DFT results

PBEsol run on Al1 Fe1 Mn1 Mo1 V1 (No. 160) finished: density of states N(E) averaged over approximately EF ± 0.2 eV = 0.554 states/eV per atom, shear modulus (VRH average) = 124.5 GPa, VRH Young's modulus = 318.4 GPa, single-crystal elastic constant C11 = 416.1 GPa, single-crystal elastic constant C12 = 159.8 GPa, single-crystal elastic constant C13 = 145.4 GPa
r²SCAN+SOC run on Ag1 Au2 Zn1(110) (No. 123), 4.2 Å film (remark: doubtful) finished: density of states N(E) averaged over approximately EF ± 0.2 eV = 0.245 states/eV per atom
PBEsol run on Mg2YNi, (001) film, about 12 Å thick (on the ordered crystal's own axes) finished: density of states N(E) averaged over approximately EF ± 0.2 eV = 0.577 states/eV per atom
BEEF-vdW run on Hf3Si2 (P4/mbm), (100) surface, 17.4 Å film finished: density of states N(E) averaged over approximately EF ± 0.2 eV = 0.790 states/eV per atom
HISS run on PdAgSn4 (P4/mmm), (101) surface, 7.6 Å film (remark: doubtful) finished: density of states N(E) averaged over approximately EF ± 0.2 eV = 0.304 states/eV per atom
PBEsol run on Bi1 Te1 U1(100) (No. 129), 10.9 Å film finished: density of states N(E) averaged over approximately EF ± 0.2 eV = 2.442 states/eV per atom, degree of spin polarisation around EF = 96.24 %, largest local spin magnetic moment μ_spin = 2.415 Bohr magnetons
r2SCAN run on Y2SnC (P63/mmc), (11-20) surface, 3.6 Å film (remark: doubtful) finished: density of states N(E) averaged over approximately EF ± 0.2 eV = 0.161 states/eV per atom
HSE06 run on Pt3 V1, (001)-oriented film, about 9 Å thick ({0001} on the underlying hexagonal axes), with Rh for the outermost Pt finished: density of states N(E) averaged over approximately EF ± 0.2 eV = 0.743 states/eV per atom
HISS run on La4HfAs5 (I4), (100) surface, 9.4 Å film (remark: doubtful) finished: density of states N(E) averaged over approximately EF ± 0.2 eV = 0.296 states/eV per atom
HSE06 run on B1 Pd2(110) (No. 58), 6.9 Å film finished: density of states N(E) averaged over approximately EF ± 0.2 eV = 0.255 states/eV per atom
SOGGA run on Nb8 Ta3(001) (No. 12), 12.4 Å film finished: density of states N(E) averaged over approximately EF ± 0.2 eV = 1.314 states/eV per atom
LDA run on Ag2 Al1 In1 Sc4(10-10) (No. 166), 7.0 Å film finished: density of states N(E) averaged over approximately EF ± 0.2 eV = 1.054 states/eV per atom
PBEsol run on Nb1 Ru3(100) (No. 139), 5.8 Å film finished: density of states N(E) averaged over approximately EF ± 0.2 eV = 1.386 states/eV per atom
r²SCAN+SOC run on Lu1 P1 Pt1(11-20) (No. 187), 8.1 Å film finished: density of states N(E) averaged over approximately EF ± 0.2 eV = 0.317 states/eV per atom
PBEsol run on YNb2B6 (P6/mmm), (10-10) surface, 18.8 Å film finished: density of states N(E) averaged over approximately EF ± 0.2 eV = 0.245 states/eV per atom
HISS run on Co1 Fe1 Ge2 Sc1(100) (No. 119), 7.7 Å film finished: density of states N(E) averaged over approximately EF ± 0.2 eV = 0.229 states/eV per atom, degree of spin polarisation around EF = 30.14 %, largest local spin magnetic moment μ_spin = 2.949 Bohr magnetons